{"compound": "Ru_3 cluster on uncovered β-Mo₂N(001)", "system": "most stable structure located, not reacted with the substrate", "method": "RPBE", "remark": "the same calculation in r2SCAN+rVV10 missed its lab check; rests on an intact structure that is metastable against reacting with the surface", "binding energy per atom relative to isolated adatoms (positive = bound) [eV]": 0.07, "energy to remove one atom from the cluster as an isolated adatom [eV]": 0.46, "E_form per atom (vs. bulk metal) [eV]": 1.41, "per-atom atomization energy of the supported cluster, to free atoms and the bare surface [eV]": 4.57}